- clean Si(001)-2×1, reaction SiH3CH3(g) → SiH2CH3* + H* (dissociative adsorption) at neighbouring atoms of two dimers in one row (bare Si and bare Si), 2.36 nm² cell: transition-state theory on r2SCAN+rVV10 (remark: this method missed its lab check on barriers; a state with two lone dangling bonds may have a lower, spin-polarized form) log rate (base 10, s⁻¹ per free site) with the gas at 1 Torr as the initial state, at 400 °C 2.4, log rate (base 10, s⁻¹ per free site) with the gas at 1 Torr as the initial state, at 600 °C 2.3, log rate (base 10, s⁻¹ per free site) with the gas at 1 Torr as the initial state, at 800 °C 2.4, log rate (base 10, s⁻¹ per free site) with the gas at 1 Torr as the initial state, at 1000 °C 2.4, log10[k(400 °C)/s⁻¹], starting from the adsorbed state 8.9, log10[k(600 °C)/s⁻¹], starting from the adsorbed state 9.7
- α-cristobalite SiO2(101) with 4.9 single silanols per nm², etch step (*CH2)2(*O)SiF + H2O(g) → (*CH2)(*O)SiF(OH) + *CH3 (H2O breaking the Si-C back bond; CH2 in place of two of the site's O neighbours), 1.63 nm² cell: transition-state theory on RPBE//r2SCAN+rVV10 (remark: r2SCAN+rVV10 missed its lab check on barriers) lg(r/s⁻¹) per free surface site at 25 °C, starting from the gas at a pressure of 1 Torr -35.8, lg(r/s⁻¹) per free surface site at 250 °C, starting from the gas at a pressure of 1 Torr -19.7, lg(r/s⁻¹) per free surface site at 600 °C, starting from the gas at a pressure of 1 Torr -11.1, log10 of the kinetic constant in s⁻¹ for the adsorbed molecule passing over the barrier at 25 °C -28.8, log10 of the kinetic constant in s⁻¹ for the adsorbed molecule passing over the barrier at 250 °C -11.3
- Si0.5Ge0.5(100)-(2×1), with one H on each dimer atom, etch step H2O2(g) → H2O (near the surface, with no covalent bond to it) + O (on the site's own Ge and its neighbour Si), with the surface's Ge-Si (the named bond) parted (the first reaction of H2O2 near the Ge-Si dimer bond of (*Si)2(*SiH)GeH), at a site where one Si atom starts bonded to H at 1.49, Ge at 2.38, Ge at 2.39, Ge at 2.44 Å, 1.22 nm² cell: transition-state theory on HSE06-D3(BJ)//r2SCAN+rVV10 with a ωB97M-V cluster correction (remark: r2SCAN+rVV10 missed its lab check on barriers; another bond may react more easily; one random arrangement of the alloy) lg(r/s⁻¹) per free surface site at 25 °C, starting from the gas at a pressure of 1 Torr -16.1, lg(r/s⁻¹) per free surface site at 250 °C, starting from the gas at a pressure of 1 Torr -8.1, lg(r/s⁻¹) per free surface site at 600 °C, starting from the gas at a pressure of 1 Torr -3.7, log10 of the kinetic constant in s⁻¹ for the adsorbed molecule passing over the barrier at 25 °C -9.7, log10 of the kinetic constant in s⁻¹ for the adsorbed molecule passing over the barrier at 250 °C -0.4